Calculated properties

At the HSE06 hybrid DFT level, ScCuSrSe3 (Cmcm) shows a net moment of 0.00 μB/atom.
At the PBE0 level, cubic perovskite RbHgF3 (Pm-3m) shows a net moment of 0.00 μB/atom.
According to r2SCAN meta-GGA, AcKF4 (P4/mmm) has a net moment of 0.00 μB/atom.
According to DFT (PBE), WRb2O4 (P21/m) has a net moment of 0.00 μB/atom.
At the DFT (PBE) level, TaK2SbO6 (Fm-3m) shows a net moment of 0.00 μB/atom.
According to r2SCAN meta-GGA, LuMnGa (Amm2) has a net moment of 0.00 μB/atom.
At the r2SCAN meta-GGA level, ZnLaCsTe3 (Cmcm) shows a net moment of 0.00 μB/atom.
According to r2SCAN+rVV10, IrTe2I (Pca21) has a net moment of 0.00 μB/atom.